Computed values

DFT-r2SCAN gives In3Ga2AlAs3N3 (P3m1) (remark: doubtful: it includes the strain energy of another functional's geometry) an alloy formation enthalpy from the P3m1 parent compounds In3Ga2AlAs6 and In3Ga2AlN6 of 256.9 meV per atom.
DFT-r2SCAN gives In6Ga4Al2As9N3 (P3m1) (remark: doubtful: it includes the strain energy of another functional's geometry) an alloy formation enthalpy from the P3m1 parent compounds In3Ga2AlAs6 and In3Ga2AlN6 of 227.4 meV per atom.